Simulation summary

| Crystal | Symmetry | System | Theory | Remark | Result |
|---|---|---|---|---|---|
| Pr4K5Si4O16F | I-4 | - | r²SCAN | - | static permittivity 10 |
| Ca3TeO6 | P21/c | - | r²SCAN | - | strongest Raman line 721 cm-1; strongest Raman line percent of area 55; strongest Raman line efficiency 180 ×10⁻⁹ per cm per sr; total Raman efficiency 330 ×10⁻⁹ per cm per sr; mean electronic permittivity 3.43 |
| RhCo5O8 | R-3m | - | r2SCAN+U | - | mean phonon frequency (Co) 294 cm-1; mean phonon frequency (Rh) 274 cm-1; mean phonon frequency (O) 521 cm-1 |
| AgYCa2Se4 | P2/m | - | r2SCAN+rVV10 | - | rms displacement at 298 K (Y, a) 0.091 Å; rms displacement at 298 K (Y, b) 0.086 Å; rms displacement at 298 K (Y, c) 0.105 Å; rms displacement at 298 K (Se, a) 0.096 Å; rms displacement at 298 K (Se, b) 0.098 Å; rms displacement at 298 K (Se, c) 0.096 Å |
| cubic YOF | F-43m | - | r²SCAN | signs depend on the cell's orientation | second-harmonic coefficient (d14) 5.79 pm/V |
| Fe2SrO4 | P21/m | - | r2SCAN+U | - | mean phonon frequency (Sr) 148 cm-1; mean phonon frequency (Fe) 248 cm-1; mean phonon frequency (O) 407 cm-1 |
| double perovskite WNiSr2O6 | I4/m | - | r2SCAN+U | - | vibrational free energy (50 K) 60 meV/atom; vibrational free energy (100 K) 58 meV/atom; vibrational free energy (200 K) 46 meV/atom; vibrational free energy (298 K) 26 meV/atom; vibrational free energy (600 K) -71 meV/atom; vibrational free energy (1000 K) -256 meV/atom |
| Ba3BAsS7 | Pnma | - | r2SCAN+rVV10 | - | vibrational free energy (50 K) 40 meV/atom; vibrational free energy (100 K) 35 meV/atom; vibrational free energy (200 K) 15 meV/atom; vibrational free energy (298 K) -15 meV/atom; vibrational free energy (600 K) -148 meV/atom; vibrational free energy (1000 K) -382 meV/atom |
| CoTeO4 | P21/c | - | r2SCAN+U | - | vibrational free energy (50 K) 72 meV/atom; vibrational free energy (100 K) 71 meV/atom; vibrational free energy (200 K) 63 meV/atom; vibrational free energy (298 K) 49 meV/atom; vibrational free energy (600 K) -30 meV/atom; vibrational free energy (1000 K) -190 meV/atom |
| wurtzite CuI | P63mc | - | r2SCAN+rVV10 | - | mean on site force constant (Cu) 52 N/m; mean on site force constant (I) 97 N/m |
| CrMnK3O8 | R3m | - | r²SCAN | - | rms displacement along one axis at 298 K (K) 0.155 Å; rms displacement along one axis at 298 K (Mn) 0.122 Å; rms displacement along one axis at 298 K (Cr) 0.111 Å; rms displacement along one axis at 298 K (O) 0.169 Å |
| MoZnMg2O6 | R3 | p-type conduction | HSE06 with spin–orbit coupling | - | Seebeck coefficient at 300 K (doping 1e+18 per cm³) 673 μV/K; Seebeck coefficient at 300 K (doping 1e+19 per cm³) 475 μV/K; Seebeck coefficient at 300 K (doping 1e+20 per cm³) 284 μV/K; Seebeck coefficient at 300 K (doping 1e+21 per cm³) 119 μV/K |